At the one-shot HSE06 on r²SCAN+rVV10 orbitals and geometries level, an unsupported (100) nanosheet comprising 8 cationic layers of t-ZrO2 (P42/nmc) (1 oxygen per 37 Å² of each face exchanged for 2 fluorine apiece, indices for lattice parameters 3.6, 3.6 and 5.2 Å) (remark: not checked against measurements; it may have no barrier to the lower form; only metastable; the k-mesh can miss a band edge) shows an ionization energy averaged over both surfaces of 8.93 eV, an electron affinity E_vac − EC (avg. of both sides) of 3.13 eV and a theoretical band gap Eg (counting any surface states) of 5.80 eV.

According to HSE06 on r²SCAN+rVV10 geometries, a free-standing (100) film of 2 cation layers cut from polar orthorhombic (Pca21) Hf0.5Zr0.5O2 (polar axis c, Hf and Zr in alternate planes, bare, faces named by its polarization as cut) (remark: not checked against measurements; the film left that phase as it relaxed, and what it became depends on the search; the k-mesh can miss a band edge) has an IP of the P+ surface of 8.31 eV, an ionisation potential at the negatively polarised face of 8.31 eV, an electron affinity χ of the positively poled surface of 2.86 eV, a P− surface electron affinity of 2.87 eV and a theoretical band gap Eg (counting any surface states) of 5.45 eV.

According to one-shot HSE06 on r²SCAN+rVV10 orbitals and geometries, an unsupported (110) nanosheet comprising 8 cationic layers of t-HfO2 (P42/nmc) (bare slab, lateral cell dimensions optimized, areas based on the original cut, indices in the 3.6 × 3.6 × 5.2 Å basis) (remark: this method missed its lab check; the k-mesh can miss a band edge) has an ionisation energy I from bulk Ev (mean of top and bottom faces) of 9.08 eV.